DFT results

| formula | case | functional | remark | result |
|---|---|---|---|---|
| TiO2 in the rutile structure with Sc on 2 of the Ti sites and 1 O site left vacant in 8 formula units | lowest arrangement found, (110) film at +2% biaxial strain, space group Imm2, the ideal rutile cell's axes a ≤ b, single domain at 0 K and fixed strain | LDA | the same calculation in r2SCAN+rVV10 missed its lab check; functionals disagree on whether it's polar; for one orientation of the dopants; r2SCAN+rVV10 missed a lab check of how strain shifts anatase's soft mode; undoped rutile TiO2 comes out much too soft | induced out-of-plane polarisation at a field of 1 MV/cm, in the softer sense 2.27 μC cm⁻²; electrostatic energy density stored at 1 MV/cm in the dielectrically softer direction along the film normal 1.16 J/cm³ |
| amorphous Ga-Zn oxide (Ga:Zn = 1:2) | O atom (bonded to 2 Ga and 1 Zn; to 2 Ga and 2 Zn without the defect; 3.46 Å from the defect) at an O vacancy holding one H (charge -1; as H on metal; the missing O was bonded to 1 Ga and 3 Zn; nearest metals Zn at 1.5 Å, Zn at 1.6 Å, Zn at 1.8 Å, Zn at 2.0 Å and Zn at 3.3 Å) | LAK on r2SCAN geometries | such values missed their lab check; a learned potential made the glass; metals trap two of the electrons, and in HSE06 such forms are almost never as stable as charge +1 | C_Q (e²qQ/h) of ¹⁷O 4.49 MHz |
| amorphous In-Ga oxide (In:Ga = 1:1) | O atom (bonded to 1 In and 2 Ga; to 3 Ga without the defect; 3.95 Å from the defect) at interstitial H (charge -1; as H on metal; nearest metals Ga at 1.8 Å, In at 2.0 Å, In at 2.7 Å, In at 3.1 Å and In at 3.4 Å) | r2SCAN | not checked against measurements; a learned potential made the glass; usually not the lowest form at this charge; includes a lasting rearrangement of the glass; without the cell's charged background, about 0.2 eV higher per unit of positive charge; with the core hole its sign may differ | initial-state oxygen 1s core-electron binding energy minus its mean value in the film without defects -0.30 eV; initial-state O 1s core-level binding energy shift relative to the same atom in the defect-free structure -0.24 eV |
| sublimation 1/2 In2(C6H12NO)2(Me)4(s) → InC8H18NO(g) (C6H12NO has SMILES CC([O-])=NC(C)(C)C) | molecular crystal, space group P-1, hypothetical packing copied from the Al analogue | rev-vdW-DF2 | this method missed its lab check on differences between like compounds; this functional's sublimation energies depend on the pseudopotentials | static energy of sublimation ΔE_sub, phonons and molecular vibrations excluded 101.4 kJ/mol; ΔH_sub(298 K) 95.7 kJ/mol |
| fluorinated α-Al2O3(0001) with 10.2 F/nm² | reaction Al* + 3 F* + 3 SiBr4(g) → Al vacancy + AlBr3(g) + 3 SiFBr3(g) at a top Al atom (originally bonded to 3 F and 3 O), in a rebuilt form of the surface, 1.37 nm² cell | ωB97M-V//r2SCAN+rVV10 | r2SCAN+rVV10 missed its lab check on which materials etch; the starting site has a lower form; the surface has many rebuilt forms, and lower ones may exist | overall reaction energy, normalized per atom removed 3.63 eV |
| dissociative electron attachment to gas-phase As(NH2)3 producing As(NH2)2⁻ and NH2 | - | PBE0-D3(BJ)//ωB97X-D3(BJ) | not checked against measurements | thermochemical onset at 0 K 2.38 eV |
| low-cristobalite SiO2 (101) facet terminated by single silanols at 4.9/nm² | C atom (in C4H13HfN2O; bonded to 3 H and N; C-N 1.45 Å) of the adsorbed product of the step O-Hf(C5H5)(NMe2)2* + H2O → O-Hf(NMe2)2(OH)* + CpH (earlier: HfCp(NMe2)3 binds at O-H and loses NMe2 as HNMe2), coverage 0.61 per nm² | HSE06 ΔSCF on r2SCAN+rVV10 geometries | not checked against measurements; the product may have lower forms | ΔBE(C 1s) vs. C bonded to 3 H and 1 N in HfCp(NMe2)3(g) 0.77 eV |
| interstitial H in amorphous InGaZnO4 (cooling rate of 270 × 10¹² K/s) | charge +1, as a hydroxyl whose O is bonded to Ga at 1.93 Å, In at 2.35 Å, with the next O 2.48 Å from H | r2SCAN | a learned potential made the glass; this method's wavenumbers just missed their lab check | O-H stretching frequency in the harmonic approximation 3591 cm^-1; O-H bond length 0.975 Å; q_Bader(H) 0.58 e |